DFT results

Q: What does r2SCAN+rVV10 give for ordered PtI1.5Cl0.5 (No. 14)?
A: The formation enthalpy is -0.25 eV per atom.